First-principles data

anatase-type SnO2 in I41/amd (+1.2% biaxial strain in the (001) plane) was studied in PBE+D3 (remark: doubtful), where its directionally averaged hole effective mass (harmonic mean) equals 2.850 m₀.